Q: What does the filling of voids (a learned potential's choice of filling) give for pyrochlore Lu2V2O7?
A: The Li atoms taken up per formula unit is 1.